DFT results

Calculations on CsHSe(110) surface (P2_1/m, #11) (film thickness 10.8 Å) with N12-SX yield an ionization energy of 4.71 eV.